DFT results

Task: estimate the DFT (r2SCAN) result for AlNbO4 (aluminum niobium oxide) (space group No. 65).
Answer: calculated band gap 1.93 eV

Task: estimate the DFT-PBEsol result for the (11-20) surface plane of ordered Ga0.5Al0.5As (space group No. 156) (10.0 Å thick film).
Answer: calculated band gap 1.29 eV

Q: What does DFT-PBEsol give for Lu3GaO6 (space group R-3)?
A: The volume is 12.7 Å³ per atom.

Task: estimate the DFT-PBEsol result for K2WBr5Cl (space group No. 107) (remark: doubtful).
Answer: density of states within about 0.4 eV of the Fermi level 0.736 states/eV per atom

Task: estimate the SevenNet-0 (machine-learned potential) result for the (1 1 0) surface plane of RuCoPtNi intermetallic (space group No. 99) (7.4 Å thick film).
Answer: surface energy 2.10 J/m²

Task: estimate the DFT-PBEsol result for the (0 1 0) surface plane of AuAlC2N4 (space group No. 12) (7.9 Å thick film).
Answer: electron affinity 3.30 eV

Q: What does WC give for Sc4AlInN6 (scandium aluminum indium nitride) (space group No. 65) (remark: doubtful)?
A: The mean electron effective mass is 0.26 electron masses.

Task: estimate the DFT (r2SCAN) result for Sr2ZrSnO6 (strontium zirconium tin oxide) (space group No. 87).
Answer: calculated widest gap near the Fermi level 4.764 eV and calculated gap between filled and empty levels 4.764 eV

Task: estimate the rev-vdW-DF2 result for a neutral Se vacancy (site 1 of 3) in NbWSSe3 (space group P3m1) (24-atom cell) (remark: doubtful).
Answer: density of states within about 0.4 eV of the Fermi level 0.269 states/eV per atom

Task: estimate the SevenNet-0 (machine-learned potential) result for Si6Ge2CSn3 (space group Cm) (remark: doubtful: it relaxed to a cell whose proportions differ from the given one's by over 8%).
Answer: volume 22.0 Å³ per atom

Q: What does AM05 give for a neutral Mo vacancy in MoAl5 (space group P6322) (48-atom cell, Mo-rich) (remark: doubtful: it includes the strain energy of another functional's geometry)?
A: The formation energy is 3.23 eV.

Task: estimate the DFT (LDA) result for a neutral vacancy on the C sublattice in Ti2HfCN2 (space group No. 164) (supercell of 24 atoms).
Answer: density of states within about 0.4 eV of the Fermi level 0.332 states/eV per atom